r²SCAN ΔSCF on r²SCAN+rVV10 geometries run on bare NiSi(010), in the setting Pnma, whose b is the shortest axis, S atom (in CH3S; bonded to C, and to 2 Si of the surface) of reacted MeSH (split into CH3S (on Si) and H (on Si)), coverage 0.89 per nm² (remark: not checked against measurements; the thin slab distorts; the surface is metastable, as it has a lower form; other products may be lower) finished: core-level S 2p3/2 binding-energy shift (relative to S bonded to H and C in gaseous MeSH, after adding the adsorbate-free surface's work function) = -1.85 eV, initial-state part of the S 2p3/2 shift (relative to S bonded to H and C in gaseous MeSH, after adding the adsorbate-free surface's work function) = 1.84 eV, final-state (screening) part of the S 2p3/2 shift (relative to S bonded to H and C in gaseous MeSH, after adding the adsorbate-free surface's work function) = -3.69 eV
RPBE ΔSCF on r²SCAN+rVV10 geometries run on TiN(111) with a complete O monolayer at the would-be N positions and 1/3 ML of H bound to O, S atom (in F4S, which has no bond to the surface; bonded to 4 F) of reacted SF6 (split into F4S (with no bond to the surface) and 2 × F (on Ti)), coverage 1.08 per nm² (remark: not checked against measurements; an idealized termination; other products may be lower; a charge-transfer final state, so the main line may lie higher) finished: shift in S 2p3/2 core ionisation energy (binding energy plus adsorbate-free surface work function) relative to sulfur attached to 6 F in SF₆ gas = -8.06 eV
r²SCAN ΔSCF on r²SCAN+rVV10 geometries run on amorphous HfO2 with 6.7 OH per nm², S atom (bonded to H and C, and to Hf of the surface) of intact adsorbed PhSH, coverage 0.84 per nm² (remark: not checked against measurements; one small patch, and a learned potential made the glass) finished: core-level S 2p3/2 binding-energy shift (relative to S bonded to H and C in gaseous PhSH) = -0.68 eV, initial-state part of the S 2p3/2 shift (relative to S bonded to H and C in gaseous PhSH) = 0.62 eV, final-state (screening) part of the S 2p3/2 shift (relative to S bonded to H and C in gaseous PhSH) = -1.30 eV
r²SCAN ΔSCF on r²SCAN+rVV10 geometries run on pristine molybdenum (110) substrate, S atom (bonded to 2 H, and to 2 Mo of the surface) of intact adsorbed H2S, coverage 0.89 per nm² (remark: not checked against measurements; at best metastable, as a reacted form is lower) finished: shift in S 2p3/2 core ionisation energy (binding energy plus adsorbate-free surface work function) relative to sulfur attached to 2 H in H₂S gas = -1.33 eV, S 2p3/2 BE shift due to initial-state effects, relative to S with bonds to 2 H in H₂S vapor, with the adsorbate-free surface's WF added = 2.54 eV, core-hole screening part of ΔEB(S 2p3/2) relative to S coordinated by 2 H in H₂S(g), with the adsorbate-free work function Φ added = -3.87 eV